| Compound | Case | Functional | Remark | Result |
|---|---|---|---|---|
| hydroxylated α-cristobalite SiO₂(101) surface with a single-silanol density of 4.9 OH/nm² | etch step (*NH)2(*O)SiF + CH3F(g) → (*NH)(*O)SiF2 + *NH(CH3) (CH3F breaking the Si-N back bond; NH in place of two of the site's O neighbours), periodic surface cell, 1.63 nm² in area | ωB97M-V//r2SCAN+rVV10 | r2SCAN+rVV10 missed its lab check on barriers; a lower path may exist | activation barrier (from the adsorbed state) 3.21 eV; transition-state energy (relative to the separated reactants) 2.73 eV; reverse barrier (from an intermediate) 2.88 eV |
| (111) surface of silicon with every outermost atom terminated by a single bromine atom | etch step (*Si)3SiBr + H2O(g) → (*Si)2SiBr(OH) + *SiH (H2O breaking the Si-Si back bond), simulation box with 1.15 nm² in-plane area | r2SCAN+rVV10 | this method missed its lab check on barriers; a higher saddle may lie on the way | activation barrier (from the adsorbed state) 2.68 eV; transition-state energy (relative to the separated reactants) 2.60 eV; reverse barrier 1.87 eV; overall barrier (largest rise from any state to a later one) 2.68 eV |